Calculated properties

Within PBEsol on HSE06 geometries, a Sc substitutional on Al next to a N self-interstitial (Sc_Al–N_i) in aluminum nitride AlN (charge +1, spin 1, about Cs symmetry, nucleus: Al with 4 N at 1.86 to 1.90 Å, 4.34 Å from the atom with the most spin, mean of 2 alike) is found to have a quadrupole coupling constant CQ(²⁷Al) of -3.06 MHz and a local spin population from Voronoi analysis of 0.005 electrons.